First-principles data

(001)-oriented CoCaF4 surface (space group I41/a), d_slab = 10.9 Å
functional: HSEsol
maximum site-projected spin moment: 2.675 Bohr magnetons

L12 Ni3Mn, Mg substitutional on Mn (Mg_Mn), dopant: Mg, 25%
functional: DFT-PBEsol
density of states N(E) averaged over approximately E_F ± 0.4 eV: 1.201 states/eV per atom
spin polarization around the Fermi energy: 8.60 %
net spin magnetic moment per cell: 14.56 Bohr magnetons
maximum site-projected spin moment: 3.026 Bohr magnetons

Sr2PbO4-type SnCd2O4, Ge substitutional on Sn (Ge_Sn), 1 out of 4
functional: LC-ωPBE
calculated max. energy gap near E_F: 7.525 eV
calculated HOMO-LUMO gap: 7.525 eV

AuSb2S2 (space group P21/m), sheet, 1 layer
functional: r2SCAN+rVV10
energy of cleavage: 0.81 J m⁻²

ZrTeS4 (space group C2/m), freestanding sheet, 1 layer thick
functional: r2SCAN+D3(BJ)
remark: doubtful
electron effective mass: 0.22 m₀

GdVO4 (space group I41/a), (001) surface, 5.6 Å film
functional: PBEsol+SOC
ionisation energy: 7.17 eV

(010)-oriented Rh2O3(II)-type In2O3 surface, d_slab = 5.5 Å
functional: DFT-PBEsol
surface energy σ: 1.35 J m⁻²

Se (space group P212121), neutral lattice vacancy (V_Se) (site 4 of 4), 32-atom host supercell, chemical potentials taken from the elemental phases
functional: rVV10
defect formation energy: 0.21 eV